DFT results

Q: What does optB88-vdW//rev-vdW-DF2 give for N2H4* → 2 NH2* on O-precovered Ru(10-15) (8.9 O/nm²) (periodic surface cell of 1.35 square nanometres) (remark: the same calculation in rev-vdW-DF2 missed its lab check on clean surfaces' barriers; the layer rearranges into a higher form than its reference, and a lower one may exist; the search may have missed a lower arrangement of the layer; any barrier to entering the layer is left out)?
A: The transition-state level on the energy profile, with the gas-phase reactant as zero is -1.39 eV.

Q: What does LDA on r2SCAN+rVV10 geometries give for a shorted capacitor of tetragonal (P4mm) PbZr0.5Ti0.5O3 (001) between Ni-ended NiAl(001) electrodes (17 cation planes thick, ending in PbO, ordered alloy, CsCl-type NiAl strained to fit the film, abrupt single-domain model) (remark: the same calculation in r2SCAN+rVV10 missed its lab check; includes any change in the interface's bonding)?
A: The ferroelectric modulation of the electron barrier height (polarisation away from minus towards the electrode) is 0.70 eV.